* B4VZr [P6/mmm], Nb dopant on a Zr site (Nb_Zr), sublattice concentration 1/4: HISS density of states within about 0.4 eV of the Fermi level 0.271 states/eV per atom
* CoPt2Cu [R3m]: r2SCAN meta-GGA net moment 0.59 μB/atom
* LaO7Ti3 [P2_1/m], N dopant on an O site (NO) (site 5 of 7), sublattice concentration 1/28: HSE06 hybrid DFT (remark: doubtful: the cell isn't fully relaxed) density of states within about 0.4 eV of the Fermi level 0.069 states/eV per atom
* Cs4KH5, (11-20) film, about 9 Å thick (on the ordered crystal's own axes), with Rb for the outermost Cs: HSE06 hybrid DFT electron affinity 0.77 eV
* BaMnO6SrZr [F-43m]: r2SCAN meta-GGA (remark: not the ground state) volume 12.8 Å³/atom
* As2Be3Cd12Se13 [I-4], distant pair: HSE06 hybrid DFT (remark: doubtful: it includes the strain energy of another functional's geometry) interaction energy of the pair (negative for attraction) -0.102 eV
* Be2Se5Zn3 [R3m]: vdW-DF2 (remark: doubtful: it includes the strain energy of another functional's geometry) energy of formation -0.71 eV/atom
* C4Ti2VW [R-3m], Fe dopant on a W site (Fe_W), sublattice concentration 1/4: DFT (PBEsol) substitution energy 1.43 eV
* Sr2Au2Bi, (110) film, about 14 Å thick (on the ordered crystal's own axes), with Ca for the outermost Sr: HSE06 hybrid DFT (remark: doubtful) work function 2.97 eV
* U4N4I3Cl [I4mm]: DFT (PBEsol) density 8.708 g/cm³, mean distance to the nearest neighbour 2.567 Å, lattice constant a 5.393 Å, lattice constant c 18.68 Å, mean distance from Cl to its 13 nearest neighbours 3.425 Å, mean distance from I to its 13 nearest neighbours 3.631 Å
* Cs2OsO2Cl4 [I4/mmm]: r2SCAN meta-GGA energy of formation -1.54 eV/atom
* WO3 [R-3c]: SCAN+rVV10 onset of strong absorption (10 per μm) 2.071 eV, reflectance at 589 nm 34.75 %, refractive index at 589 nm 3.783, extinction coefficient at 589 nm 0.561, refractive index at 193 nm 1.087, extinction coefficient at 193 nm 1.276; vs measured: WO3 (P21/c): refractive index 2.3
* full-Heusler Ga2LiRh, Pd dopant on a Rh site (PdRh), sublattice concentration 1/8: r2SCAN+rVV10 substitution energy 0.16 eV
* InPtSr [Pnma]: r2SCAN meta-GGA energy of formation -0.88 eV/atom
* ordered GaSe0.5S0.5 [R3m], 2D sheet, N = 3 layers: r2SCAN+D3(BJ) hole mass (harmonic mean over directions) 5.656 m_e
* hP12-WB2 [P63/mmc], Bi substituting for W, 6.25% Bi: r2SCAN meta-GGA lattice constant a 3.027 Å, lattice constant c 14.19 Å, mean distance from the doped site to its 10 nearest neighbours 2.556 Å, change in volume per atom 2.764 %